DFT results

r²SCAN+rVV10 predicts that one Ru atom on free-standing graphene with a four-atom hole (one C and its three neighbours) whose 6 rim atoms each carry one H (where it lands) (remark: this method missed its lab check) has a perpendicular distance from the mid-plane of the sheet of 1.27 Å.